Simulation summary

At the LAK on r2SCAN geometries level, a Ga atom (bonded to 4 O; 2.55 Å from the defect) at interstitial H (charge +1; as a hydroxyl; nearest metals Zn at 2.4 Å, Ga at 2.5 Å, In at 2.7 Å, In at 2.7 Å and In at 3.0 Å) in amorphous mixed oxide of indium, gallium and zinc in the atomic proportions 5:1:6 (remark: such values missed their lab check; a learned potential made the glass; includes a lasting rearrangement of the glass) shows a ⁷¹Ga quadrupole coupling constant (C_Q) of 14.6 MHz. At the PBEsol + Landauer transport level, Ni at the Σ9 (221)[1-10] symmetric tilt grain boundary in bcc Mo (substituting for Mo, 3.36 solute atoms per nm²) (remark: the same calculation in r2SCAN missed its lab check on pure metals' clean boundaries; may not be converged) shows an excess specific resistance relative to the clean boundary of 0.053 fΩ m², a specific resistance of 0.899 fΩ m², a R̄ of 52.7 % and a Landauer conductance per unit area of 0.5855 ×10¹⁵ S/m². According to r2SCAN on r2SCAN+rVV10 geometries, the adsorbed product of the step O-H* + Ti(OiPr)4 → O-Ti(OiPr)3* + iPrOH on OH-terminated m-ZrO2(001) (7.5 bridging OH nm⁻²) (coverage 0.93 × 10¹⁴ cm⁻²) (remark: the product may have lower forms) has a ΔVL on adsorption with respect to the adsorbate-free substrate of -0.68 eV. According to PBEsol on r2SCAN geometries, one impact of a neutral 25 eV H atom on rearranged form of amorphous SiO2 with F (incident along the normal, on a line that passes 0.56 Å from F 1.4 Å below the top and 0.92 Å from Si 2.3 Å below the top, slab at 0 K, at the moment of the greatest force on the projectile) (remark: not checked against measurements; one trajectory, not a mean; a learned potential made the glass) has a potential energy referenced to the undisturbed surface and a distant projectile of 19.75 eV. At the r2SCAN+rVV10//rev-vdW-DF2 level, the reaction Zr(CH3CH(CH2)CH3)Br3* + H* → ZrBr3* + CH3CH(CH3)CH3* on Al-terminated D023-ZrAl3(110) (remark: this method puts whole depositions too far uphill) shows a ΔE_rxn (species adsorbed separately) of 0.23 eV. According to r2SCAN molecular dynamics, one impact of a neutral 50 eV Ar atom on bare Cu(111) (incident along the normal, on a line that passes 0.71 Å from Cu at the top and 1.90 Å from Cu at the top, slab at 0 K, depths below the host's highest atom, negative above it) (remark: one trajectory, not a mean) has a slab KE at t = 495.5 fs of 7.98 eV. According to r2SCAN+rVV10 on rev-vdW-DF2 geometries, an ordered monolayer of the sulfonic acid C10H5F17O3S (R-SO3H → RSO3* + H*, R = 1H,1H,2H,2H-perfluorodecyl, H* on a surface anion) on uncoated wurtzite-phase ZnO (10-10) (molecules packed at 1.99 per nm², 1 to a cell) (remark: this kind of calculation missed its lab check; such changes were mostly too negative) has a work function shift ΔΦ on coating (vacuum-level step, excluding band bending) of 0.88 eV. According to PBE0-D3(BJ)//ωB97X-D3(BJ), the pre-reactive complex of the abstraction SnCl4 + SiCl3 → SnCl3 + SiCl4 in the gas phase (2S+1 = 2) (remark: not checked against measurements) has an enthalpy relative to the separated reactants at 298 K of -16.9 kJ/mol. At the HSE06 on r2SCAN geometries level, an O atom (bonded to 2 In and 1 Ga; to 3 In and 1 Ga without the defect; 1.56 Å from the defect) at an O vacancy (charge +2; the missing O was bonded to 2 In and 1 Ga; nearest metals Ga at 1.3 Å, In at 2.4 Å, In at 2.5 Å, Zn at 2.9 Å and In at 3.3 Å) in amorphous mixed oxide of indium, gallium and zinc in the atomic proportions 10:1:1 (remark: such values missed their lab check; a learned potential made the glass; includes a lasting rearrangement of the glass) shows a ¹⁷O QCC (C_Q) of 4.29 MHz. At the rev-vdW-DF2//r2SCAN+rVV10 level, the reaction B(CH3)3(g) → B(CH3)2* + CH3* (dissociative adsorption) at neighbouring atoms of two dimers in one row (bare Si and bare Si) on otherwise H-terminated Si(001)-(2×1) (2.36 nm² slab cell) (remark: not checked against measurements) shows an adsorption energy before reaction (negative if bound) of -0.72 eV and an energy of the product relative to the separated reactants of -2.29 eV. At the rev-vdW-DF2 level, the reaction CH2NH* → CH2* + NH* on Al/Cu-terminated θ-CuAl2(101) (remark: not checked against measurements) shows a ΔE_rxn (species adsorbed separately) of -0.33 eV. At the r2SCAN on HSE06 geometries level, the Li_Ga-V_N complex in wurtzite gallium nitride in #186 (charge 0, spin 1/2, about Cs symmetry, nucleus: Ga with 4 N at 1.94 to 1.97 Å, 3.08 Å from the atom with the most spin, mean of 2 alike) (remark: this charge is never the stable one) shows a ⁶⁹Ga quadrupole coupling constant of 7.86 MHz and a local spin population from Voronoi analysis of 0.004 electrons. According to DFT-r2SCAN, an O atom (bonded to 3 In; 3.54 Å from the defect) at an O vacancy (charge +2; the missing O was bonded to 1 In and 2 Ga; nearest metals Ga at 1.8 Å, In at 2.1 Å, Ga at 2.6 Å, Ga at 3.2 Å and In at 3.3 Å) in amorphous In-Ga-O with In:Ga = 1:2 (remark: such values missed their lab check; a learned potential made the glass; includes a lasting rearrangement of the glass) has a ¹⁷O QCC (C_Q) of 4.75 MHz and an asymmetry parameter η of the electric field gradient tensor of 0.75. According to HSE06 at r2SCAN's lattice, P_Ga in cubic gallium arsenide (+2 charge state, T_d symmetry) has an average P–As bond length (4 bonds of the defect P, 64-site supercell, single k-point) of 2.381 Å. According to ωB97M-V/SMD//B3LYP-D4, the transformation of SiF2(OH)(CH3) plus H2O2 into SiF2(OH)(OCH3) plus H2O under aqueous conditions (1 M undissociated species in pure water, implicit solvent only) (remark: checked against only a few measurements) has a Gibbs free energy change for the reaction at 25 °C of -315.1 kJ/mol and a reaction electronic energy of -331.2 kJ/mol. According to DFT-HSE06, V_Ga near the interface of pseudomorphic Al0.25Ga0.75N on GaN(0001) (3.5 Å into the Al0.25Ga0.75N from interface 2, the N-face (000-1) of GaN against Al0.25Ga0.75N, site bonded to 4 N) (remark: one site in one model; the defect moves or rebonds away from this site; includes a wider rearrangement of the stack; this method missed its lab check) has a vertical CTL from q = +4 to q = +3 with respect to the GaN VBM of 0.73 eV, a reorganization energy in the final charge state, q = +4 → +3 of 0.73 eV and a mass-weighted structural difference between the equilibrium geometries in charge states +4 and +3 of 2.0 amu^½ Å. At the LAK on r2SCAN geometries level, InGaZnO4 (R3m) with B on 11.1% of the Ga sites (1.4×10²¹ cm⁻³) (crystal with Ga and Zn in separate layers, periodic array of neutral dopants, at the undoped r2SCAN lattice, site symmetry m, no spin-orbit coupling) (remark: not checked against measurements; another form is close in energy, and other methods may prefer it) shows an electron–dopant coupling strength (RMS matrix element × cell volume, Δk = 0.73 Å⁻¹, 1.51 eV from the CB edge) of 50 eV Å³. According to PBEsol on HSE06 geometries, Ni on Ge's site in rutile GeO2 in P42/mnm (charge -1, spin 1/2, about D2h symmetry, nucleus: O with 3 Ge at 1.86 to 1.89 Å, 4.38 Å from the atom with the most spin, mean of 2 alike) has an isotropic hyperfine parameter a for ¹⁷O of -16.8 MHz, an A_dip(¹⁷O) (A∥ = A_iso + 2A_dip) of -1.70 MHz, a ¹⁷O NQCC of 7.63 MHz and a local spin population from Voronoi analysis of 0.011 electrons. At the HSE06 ΔSCF level, a Zr atom (bonded to 6 O at 2.04 to 2.30 Å and 1 Si at 2.76 Å; 2.1 Å from the defect's centre; 1.3 Å into the orthorhombic Hf0.5Zr0.5O2 from the interface) at an O vacancy (charge -2; 0.4 Å into the orthorhombic Hf0.5Zr0.5O2 from the interface) in a stack of orthorhombic Hf0.5Zr0.5O2(100) on amorphous SiO2 (remark: atoms' shifts narrowly missed their lab check; one small model of the interface; the alloy is an ordered stand-in) shows a Zr 3d CLS referenced to the mean line inside the orthorhombic Hf0.5Zr0.5O2 without the defect of -1.79 eV. At the HSE06 (partly with r2SCAN force constants) + T-matrix and Boltzmann transport level, Hf_B in cubic boron arsenide (defect charge -1, off-center Hf resembling an interstitial next to a vacancy, scattering by free carriers excluded, 1e20 defects per cm³, at 300 K within the RTA) (remark: the same calculation in r2SCAN missed its lab check on dopants that give free carriers; may not be converged in the phonon mesh; rough, as its electronic state depends on the k-points; rough, as a distortion around the defect is nearly unstable) shows a phonon frequency at 50% thermal conductivity accumulation of 1.0 THz and a MFP below which phonons contribute 50% of the lattice thermal conductivity of 840 nm. At the r2SCAN + Kubo-Greenwood on PBEsol geometries level, randomly placed Co vacancies in Co2Si in Pnma (3.1 per 100 lattice sites, or 5% of the Co sites, begun with parallel moments, atoms at rest, averaged over directions, two spin channels in parallel) (remark: the extrapolation to zero broadening is over 20% unsure; may be somewhat high, as the method gives the perfect crystal a resistivity too; spin mixing could raise it; unreliable and perhaps mostly an artifact, as the method gives even the perfect crystal a sizable resistivity; the host has few or slow carriers, so it may be off severalfold; functionals differ widely on it; any ferromagnetism of this host is weak, and may not be real; this functional tends to overestimate metals' moments) shows a residual resistivity ρ_0 of 73.7 μΩ cm and a residual resistivity per unit defect concentration of 24 μΩ cm per % of sites. At the LAK on r2SCAN geometries level, an In atom (bonded to 5 O; 3.22 Å from the defect) at interstitial H (charge -1; as H on metal; nearest metals In at 1.9 Å, In at 2.0 Å, In at 2.8 Å, Zn at 3.0 Å and In at 3.2 Å) in amorphous In-Zn-O with In:Zn = 5:1 (remark: such values missed their lab check, which had only other elements; a learned potential made the glass; usually not the lowest form at this charge; includes a lasting rearrangement of the glass) shows a ¹¹⁵In NQCC (C_Q) of -268 MHz. According to RPBE//rev-vdW-DF2, CO2* → CO* + O* on Ru(10-15) with 8.9 × 10¹⁴ O atoms/cm² present beforehand (simulation cell of 1.35 nm² in the surface plane) (remark: the layer rearranges into a higher form than its reference, and a lower one may exist; the barrier may be too high, as the path starts above the reactants' lowest state; the search may have missed a lower arrangement of the layer) has a reverse barrier referenced to the products adsorbed separately of 0.83 eV. According to DFT-HSE06, Sn_Se in antimonselite (antimony selenide) (4c Wyckoff site, 3 Sb neighbors at an average of 2.87 Å, chemical potentials referenced to the elemental phases (Δμ_i = 0)) (remark: not checked against measurements) has a ΔH_f (E_F = E_VBM + E_g/2) of 1.29 eV, a preferred defect charge q with the electron chemical potential at mid-gap of 0.00 e, a defect formation energy at the valence band maximum (q = +4) of -1.25 eV and a defect formation energy at the valence band maximum (q = 0) of 1.29 eV. At the ωB97M-V with measured sublimation enthalpies and rev-vdW-DF2's formation energy of the solid level, the reaction 4 [Al(N(CH3)2)3]2(g) + TaBr5(g) → Al3Ta(s) + 5 Al(N(CH3)2)2Br(g) + 7 HN(CH3)2(g) + 7 CH3NCH2(g) (remark: this method missed its lab check) shows an enthalpy change of the reaction at 298 K of 16.74 eV. At the PW6B95-D3(BJ)//ωB97X-D3(BJ) level, the gas-phase ligand exchange NbH3Cp2 + Zn(C2H5)2 → NbH2(C2H5)Cp2 + ZnH(C2H5) (remark: not checked against measurements) shows a ΔH_rxn at 298 K of 44.0 kJ/mol. At the DD-r2SCAN level, W on Hf's site next to a vacancy of O in HfZrO4 in Pc (an ordered alloy, in its lowest form at each charge) (remark: the supercell may bias an open shell's anisotropy; not checked against measurements) shows a dE_f/dε_∥ ((001) biaxial strain, tension positive, charge state +3, E_F = E_VBM) of -31 meV/% and a dE^f/dε under [100] uniaxial tension, charge state +3, E_F = E_V of -70 meV/%. According to RPBE//r2SCAN+rVV10, the etch step (*N)SiF3 + HF(g) + HF(g) → *NH + HF(g) + SiF4(g) (HF breaking the last Si-N back bond, with a second HF as the proton's relay; once the site has reacted with 2 HF) on amorphous Si3N4 with 4.3 NH2 and 4.3 NH per nm² (initial first coordination shell of one Si: F at 1.58, 1.58, 1.58 Å and N at 1.67 Å, in-plane cell area 1.16 nm²) (remark: r2SCAN+rVV10 missed its lab check on barriers; a higher saddle may lie on the way; its edge-sharing tetrahedra may be unusually reactive; one patch of a glass that a learned potential made; one site of one small amorphous model; the surface is metastable, as it has a lower form) has an intrinsic activation energy (relative to the adsorbed reactant) of 1.54 eV, a transition-state energy relative to the separated reactants of 0.57 eV, a reverse barrier height referenced to the adsorbed products of 1.32 eV and an overall activation barrier including product desorption (maximum energy increase from any state to a subsequent one) of 1.54 eV. At the DFT-r2SCAN level, a Ga atom (bonded to 4 O at 1.80 to 1.97 Å) in amorphous In-Ga-O with In:Ga = 2:1 (sample 5, generated by quenching, no defect introduced) (remark: such values missed their lab check; a learned potential made the glass) shows a ⁷¹Ga quadrupole coupling constant (C_Q) of 30.9 MHz and an asymmetry parameter η of the electric field gradient tensor of 0.63. At the r2SCAN on HSE06 geometries level, a Tc-on-Ga substitution in monoclinic Ga$_{2}$O$_{3}$ (charge +2, spin 1, on the Ga site with 6 O at a mean 2.00 Å, about C1 symmetry, nucleus: O with 2 Ga at 1.87 to 2.02 Å and 1 Tc at 1.95 Å, 1.95 Å from the atom with the most spin) (remark: in a test radical the isotropic part was over 25% off the all-electron value) shows an isotropic hyperfine parameter a for ¹⁷O of -11.0 MHz and an A_dip(¹⁷O) (A∥ = A_iso + 2A_dip) of -6.71 MHz. At the r2SCAN+rVV10//rev-vdW-DF2 level, TaBr5 adsorbed on the Si-terminated (10-12) face of TaSi2 after preadsorption of 3.9 N(CH3)2 species per nm² (simulation cell of 1.53 nm² in the surface plane) (remark: the same calculation in rev-vdW-DF2 missed its lab check on clean surfaces; it may split as it lands; an adsorbed state may be short-lived; it binds differently on the clean surface) shows a weakening of adsorption relative to the clean surface (positive if weaker) of 1.44 eV. At the r2SCAN+rVV10 level, Li_i in B1 lead sulfide shows a Bader charge on Li for defect charge state q = +1 of 0.87 e.